DFT results

* HI adsorbed on Si-terminated PtSi(011) (b < a < c) precovered with 6.3 I nm⁻², supercell area of 1.58 nm²: rev-vdW-DF2 (remark: the surface itself rearranges) I–H bond length in the adsorbate 1.65 Å
* hydroxylated monoclinic HfO2(001), with 7.6 bridging OH per nm², then modified (added HCl: 5.7 per nm²), recoil ejection of H2O from the surface, H2O launched as a whole along the outward normal, its O having 1 bond to surface Hf and lying 1.14 Å below the outermost atom, 1.06 nm² surface cell, T = 0 K: HSE06 on r2SCAN geometries (remark: not checked against measurements) E_removal (neutral H2O to infinite separation, unrelaxed) 1.81 eV